First-principles data

[PBEsol] RuAl in Pm-3m, randomly placed Ta atoms on Al sites, 2.8 per 100 lattice sites, or 6% of the Al sites: typical d_NN(Ta–Ta) = 4.71 Å, typical interatomic distance from tantalum to the closest aluminum atom = 2.97 Å, typical interatomic distance from tantalum to the closest ruthenium atom = 2.60 Å, typical d_NN(Al–Al) = 2.96 Å, typical interatomic distance from aluminum to the closest ruthenium atom = 2.57 Å, typical d_NN(Ru–Ru) = 2.96 Å